{"formula": "rhombohedral ScCr₂HfS₆", "sg": "R3", "xc": "r²SCAN", "average Bader volume of Sc [Å3]": 10.1, "average Bader volume of Cr [Å3]": 10.5, "average Bader volume of Hf [Å3]": 12.2, "average Bader volume of S [Å3]": 25.3}
{"formula": "monoclinic YFeSi₂", "sg": "P2₁/m", "xc": "r²SCAN", "average Bader volume of Y [Å3]": 14.9, "average Bader volume of Fe [Å3]": 14.2, "average Bader volume of Si [Å3]": 18.0}
{"formula": "tetragonal Sc₄NbRh₅", "sg": "P4/mmm", "xc": "r²SCAN", "average Bader volume of Sc [Å3]": 10.0, "average Bader volume of Nb [Å3]": 14.2, "average Bader volume of Rh [Å3]": 21.9}
{"formula": "orthorhombic CsRbCuAs", "sg": "Ama2", "xc": "r2SCAN+rVV10", "average Bader volume of Cs [Å3]": 36.9, "average Bader volume of Rb [Å3]": 29.4, "average Bader volume of Cu [Å3]": 23.8, "average Bader volume of As [Å3]": 38.4}